Simulation summary

formula  case  theory  remark  initial-state Mo 3d binding-energy shift caused by the defect (one atom 1.8 Å from the defect's centre) [eV]  initial-state Hf 4f binding-energy shift caused by the defect (one atom 2.0 Å from the defect's centre) [eV]  initial-state O 1s binding-energy shift caused by the defect (one atom 2.4 Å from the defect's centre) [eV]  initial-state O 1s binding-energy shift caused by the defect (one atom 2.6 Å from the defect's centre, the lower in value of 2 sorts there) [eV]  initial-state O 1s binding-energy shift caused by the defect (one atom 2.6 Å from the defect's centre, the higher in value of 2 sorts there) [eV]  initial-state O 1s binding-energy shift caused by the defect (one atom 2.7 Å from the defect's centre, the lower in value of 2 sorts there) [eV]
Mo(110)/m-HfO₂(010)/Mo(110) (+5.6 O/nm²)  interstitial H (1.6 Å into the monoclinic HfO2(010) from the electrode's outer plane; nearest its centre are H at 0.0 Å, Mo at 1.8 Å and Hf at 2.0 Å) in a stack  PBEsol on r2SCAN geometries  atoms' shifts narrowly missed their lab check; one small model of the interface  0.01  -0.29  0.02  -0.16  -0.10  -0.17